Simulation summary

rhombohedral TlRb₂NaF₆ [R3̄]
functional: r2SCAN
density: 5.003 g/cm³
mean distance to the nearest neighbour: 2.331 Å
lattice constant a: 6.230 Å
lattice constant c: 15.18 Å
mean distance from the F site to its 2 nearest neighbours: 2.204 Å

ZnO [P63mc]
functional: PBEsol
remark: doubtful
mean electronic relative permittivity: 5.585
long-wavelength refractive index (mean over directions): 2.363
lab value: ZnO (wurtzite, P63mc): electronic permittivity = 3.75, refractive index = 2.029 (one of two listed values)

monoclinic In₄MgCaO₈ [Pm]
functional: SevenNet-0+D3(BJ) (machine-learned potential)
remark: doubtful: it relaxed to a cell whose proportions differ from the given one's by over 8%
volume: 13.8 Å³/atom

tetragonal PtMo₂Ti₂ [I4/mmm]
functional: vdW-DF2
density of states within about 0.2 eV of the Fermi level: 0.631 states/eV per atom

trigonal YLa₂O₃ [P3̄m1], +1.2% biaxial strain in the (0001) plane
functional: MACE-MPA-0 (machine-learned potential)
volume: 16.0 Å³/atom

tetragonal SnMgBa₄ [P4/mmm]
functional: r2SCAN
density of states within about 0.2 eV of the Fermi level: 0.722 states/eV per atom

LiAuAl2S4 [I-4]
functional: PBEsol
hole mass (harmonic mean over directions): 1.524 m_e
shear modulus (Hill average): 19.95 GPa
Young's modulus (Hill average): 54.16 GPa
elastic constant C11: 81.90 GPa
elastic constant C12: 52.87 GPa

orthorhombic ordered In₀.₇₅Al₀.₂₅P₀.₇₅As₀.₂₅ [Amm2], -2.4% biaxial strain in the (010) plane
functional: r2SCAN
static permittivity: 11.7

monoclinic NbScO₄ [C2/m]
functional: r2SCAN
remark: doubtful
hole mass (harmonic mean over directions): 5.680 m_e

triclinic As₂OSeS [P1]
functional: rVV10
bulk modulus: 20 GPa

rhombohedral Sn₂AuSb [R3̄m], +1% biaxial strain in the (0001) plane
functional: PET-OMAD-S (machine-learned potential)
remark: without LO-TO splitting
top optical phonon: 120 cm-1

orthorhombic NbW₂ [Cmcm]
functional: PET-OMAD-S (machine-learned potential)
volume: 16.3 Å³/atom

cubic Mg₅Sr [F4̄3m]
functional: LDA
remark: without LO-TO splitting
top optical phonon: 336 cm-1

V3Pd4 [P6/mmm]
functional: r2SCAN
energy of formation: -0.17 eV/atom

cubic Zn₃GeN [Pm3̄m]
functional: r2SCAN
lowest optical phonon at the zone centre (negative if imaginary): -77.32 cm⁻¹

VB4 [C2/m]
functional: LDA
volume: 7.6 Å³/atom